Q: What does r2SCAN+rVV10 give for C13H12BF2N3 (P-1)?
A: The electron density-of-states effective mass is 5.4 m0, the N$_{c}$ at room temperature is 3.1e+20 cm⁻³, the ΔE to next CB is 0.10 eV, the effective mass of a hole (m*$_{h}$) is 5.3 m0, the m*$_{DOS}$,h is 6.8 m0 and the N$_{V}$ (300 K) is 4.4e+20 cm⁻³.

Task: estimate the r2SCAN+U result for W$_{2}$Fe$_{2}$Ca$_{3}$O$_{12}$ (R3m, No. 160).
Answer: electron density-of-states effective mass 3.6 m0, N$_{c}$ at room temperature 1.7e+20 cm⁻³, energy of the next same-spin conduction band above the lowest conduction band 0.07 eV, effective mass of a hole (m*$_{h}$) 1.9 m0, m*$_{DOS}$,h 3.4 m0 and N$_{V}$ (300 K) 1.6e+20 cm⁻³

Task: estimate the r2SCAN result for Bi$_{2}$AgNaS$_{4}$ (I$\bar{4}$m2, No. 119).
Answer: electron density-of-states effective mass 1.2 m0, N$_{c}$ at room temperature 3.5e+19 cm⁻³, ΔE to next CB 0.04 eV, effective mass of a hole (m*$_{h}$) 0.60 m0, m*$_{DOS}$,h 2.1 m0 and N$_{V}$ (300 K) 7.7e+19 cm⁻³

Task: estimate the r2SCAN result for Ag$_{2}$TbGdS$_{4}$ (Cmm2, No. 35).
Answer: electron density-of-states effective mass 0.46 m0, N$_{c}$ at room temperature 8e+18 cm⁻³, energy of the next same-spin conduction band above the lowest conduction band 0.22 eV, effective mass of a hole (m*$_{h}$) 0.74 m0, m*$_{DOS}$,h 0.72 m0 and N$_{V}$ (300 K) 1.5e+19 cm⁻³